First-principles data

Task: estimate the DFT (r2SCAN) result for AgHg3BiO6 (space group R-3c).
Answer: formation enthalpy -0.52 eV atom⁻¹

Q: What does DFT-PBEsol give for the strontium indium aluminum silicide Sr3InAlSi2 (space group Imm2)?
A: The formation enthalpy is -0.43 eV atom⁻¹.